{"compound": "tetragonal TaFe2Pt", "space_group": "P4/mmm", "method": "WC", "near-Fermi-level density of states (DOS, window half-width ≈ 0.4 eV) [states/eV per atom]": 0.891, "spin polarization P close to the Fermi level [%]": -45.34, "maximum spin magnetic moment on a single atom [Bohr magnetons]": 1.571}
{"compound": "monoclinic IrRhSi2", "space_group": "P2_1/m", "system": "1:1 superlattice", "method": "r²SCAN", "near-Fermi-level density of states (DOS, window half-width ≈ 0.4 eV) [states/eV per atom]": 0.320}
{"compound": "tetragonal Ti8VMo", "space_group": "P4/m", "system": "1:1 superlattice", "method": "r²SCAN", "near-Fermi-level density of states (DOS, window half-width ≈ 0.4 eV) [states/eV per atom]": 1.656}
{"compound": "cubic HfNbCr4", "space_group": "F-43m", "method": "r²SCAN", "near-Fermi-level density of states (DOS, window half-width ≈ 0.4 eV) [states/eV per atom]": 0.657}
{"compound": "orthorhombic Ta4VW", "space_group": "Pmmm", "system": "1:1 superlattice", "method": "LDA (VWN)", "near-Fermi-level density of states (DOS, window half-width ≈ 0.4 eV) [states/eV per atom]": 1.250}
{"compound": "tetragonal ScTiGa", "space_group": "P4/nmm", "method": "WC", "near-Fermi-level density of states (DOS, window half-width ≈ 0.4 eV) [states/eV per atom]": 1.170, "spin polarization P close to the Fermi level [%]": -1.71, "maximum spin magnetic moment on a single atom [Bohr magnetons]": 0.206}
{"compound": "trigonal TaTi", "space_group": "P-3m1", "system": "4:4 superlattice", "method": "HSE", "near-Fermi-level density of states (DOS, window half-width ≈ 0.4 eV) [states/eV per atom]": 0.933}
{"compound": "TaPt2", "space_group": "Cmcm", "method": "MS2", "near-Fermi-level density of states (DOS, window half-width ≈ 0.4 eV) [states/eV per atom]": 0.415}
{"compound": "osbornite (titanium nitride)", "method": "LAK", "near-Fermi-level density of states (DOS, window half-width ≈ 0.4 eV) [states/eV per atom]": 0.430}
{"compound": "tetragonal Ba2Cd", "space_group": "I4/mmm", "method": "r²SCAN", "near-Fermi-level density of states (DOS, window half-width ≈ 0.4 eV) [states/eV per atom]": 0.962}
{"compound": "hexagonal ZrPd2Ga", "space_group": "P6_3/mmc", "method": "MVS", "near-Fermi-level density of states (DOS, window half-width ≈ 0.4 eV) [states/eV per atom]": 0.574}
{"compound": "LaPd2SbP", "space_group": "P4/nmm", "method": "HISS+SOC", "near-Fermi-level density of states (DOS, window half-width ≈ 0.4 eV) [states/eV per atom]": 0.278}
{"compound": "triclinic Co2NiPdSi4", "space_group": "P1", "system": "2:2 superlattice", "method": "r²SCAN", "near-Fermi-level density of states (DOS, window half-width ≈ 0.4 eV) [states/eV per atom]": 0.348}
{"compound": "Hf2Fe7", "space_group": "C2/m", "method": "r²SCAN", "near-Fermi-level density of states (DOS, window half-width ≈ 0.4 eV) [states/eV per atom]": 0.577, "spin polarization P close to the Fermi level [%]": -19.70, "maximum spin magnetic moment on a single atom [Bohr magnetons]": 2.526}
{"compound": "tetragonal Cr2Mn3Al", "space_group": "P4/mmm", "method": "HSE", "near-Fermi-level density of states (DOS, window half-width ≈ 0.4 eV) [states/eV per atom]": 0.258}
{"compound": "Mg4Ag6InHg", "space_group": "P2/m", "system": "1 + 1 superlattice", "method": "r²SCAN", "near-Fermi-level density of states (DOS, window half-width ≈ 0.4 eV) [states/eV per atom]": 0.234}
{"compound": "Pt2Pd2Fe3Co3", "space_group": "Pmm2", "system": "1 + 1 superlattice", "method": "GGA-PBEsol", "near-Fermi-level density of states (DOS, window half-width ≈ 0.4 eV) [states/eV per atom]": 1.038, "spin polarization P close to the Fermi level [%]": -45.55, "maximum spin magnetic moment on a single atom [Bohr magnetons]": 2.874}
{"compound": "monoclinic SrCaPd2Ga", "space_group": "P2", "system": "2:2 superlattice", "method": "HSEsol", "near-Fermi-level density of states (DOS, window half-width ≈ 0.4 eV) [states/eV per atom]": 0.395}
{"compound": "trigonal Sn4S5Se2Te", "space_group": "P3m1", "method": "HSE06+D3(BJ)", "near-Fermi-level density of states (DOS, window half-width ≈ 0.4 eV) [states/eV per atom]": 0.093}
{"compound": "monoclinic MnCrB2", "space_group": "P2/c", "system": "2:2 superlattice", "method": "GGA-PBEsol", "near-Fermi-level density of states (DOS, window half-width ≈ 0.4 eV) [states/eV per atom]": 0.862, "spin polarization P close to the Fermi level [%]": 14.00, "maximum spin magnetic moment on a single atom [Bohr magnetons]": 0.725}
{"compound": "trigonal Au6CuPdIn2", "space_group": "P3m1", "system": "2:2 superlattice", "method": "GGA-PBEsol", "near-Fermi-level density of states (DOS, window half-width ≈ 0.4 eV) [states/eV per atom]": 0.357}
{"compound": "Cr2Ru5Rh5", "space_group": "Pmmm", "system": "1 + 1 superlattice", "method": "LAK", "near-Fermi-level density of states (DOS, window half-width ≈ 0.4 eV) [states/eV per atom]": 1.092}
{"compound": "tetragonal ordered Hf0.5Ti0.5Pd3", "space_group": "P4/mmm", "system": "2:2 superlattice", "method": "r²SCAN", "near-Fermi-level density of states (DOS, window half-width ≈ 0.4 eV) [states/eV per atom]": 0.616}
{"compound": "ScNbCN", "space_group": "P-6m2", "system": "2 + 2 superlattice", "method": "GGA-PBEsol", "near-Fermi-level density of states (DOS, window half-width ≈ 0.4 eV) [states/eV per atom]": 0.353}